DFT results

compound & space group & system & theory & result & lab value \\
\hline
tetragonal silica & I41/amd & started as I41/amd & r2SCAN & a 7.155 angstrom; c lattice constant 42.05 angstrom; mass per unit volume 1.668 g/cm³; average nearest-neighbour interatomic distance 1.611 angstrom; shortest Si–X distance (X any atom) 1.605 angstrom & SiO2 (amorphous, silica glass): density 2.21 g/cm³ \\
Ru4PtGa5 & P4/mmm & - & r2SCAN & a 3.027 angstrom; c lattice constant 14.95 angstrom; mass per unit volume 11.49 g/cm³; average nearest-neighbour interatomic distance 2.583 angstrom & - \\